Simulation summary

AlPd<sub>3</sub> (P4/mbm), neutral aluminum-on-palladium antisite defect (12-fold site), supercell of 32 atoms / r2SCAN+SOC / mean density of states in a window of roughly ±0.4 eV centred on E<sub>F</sub> 0.380 states/eV per atom